Computed values

[DFT (r2SCAN)] ZnBiO3 (R3, No. 146): ΔEf = -1.25 eV atom⁻¹
[derived from a calculation of effective masses (r²SCAN on HSE06+D3's structure, without spin-orbit coupling)] ZnIn2Se4 (zinc indium selenide) (P2_1/m, No. 11): r2SCAN mean in-plane electron effective mass me* = 0.14 mₑ
[r²SCAN+rVV10] Ba2AsI (R-3m, No. 166): effective hole mass mh* along the direction of largest mass = 8.141 mₑ, energy separation to the next band at the valence band maximum = 0.08 eV, limited electron density-of-states effective mass = 1.08 mₑ
[r²SCAN+rVV10] PbSb2Te4 (R-3m, No. 166): V/N = 33.2 A^3/atom
[r²SCAN+rVV10] Mg2AlTaO6 (R3): V/N = 10.1 A^3/atom
[DFT (r2SCAN)] Cu2Mg(BO3)2 (Pnnm): ΔEf = -1.94 eV atom⁻¹
[DFT (PBEsol)] AuKPo (Pmma, No. 51): ΔEf = -0.44 eV atom⁻¹
[DFT (r2SCAN)] CdCuScP2 (P3m1, No. 156): V/N = 18.6 A^3/atom
[DFT (r2SCAN)] TiB12 (Fm-3m): ΔEf = -0.10 eV atom⁻¹
[DFT (r2SCAN)] CaZnNF (P4/nmm): net spin moment = 0.00 Bohr magnetons per atom
[DFT (PBEsol)] PtLiSb (F-43m, No. 216): V/N = 19.0 A^3/atom
[DFT (r2SCAN)] Na7Pd3As2 (P-3m1): V/N = 26.2 A^3/atom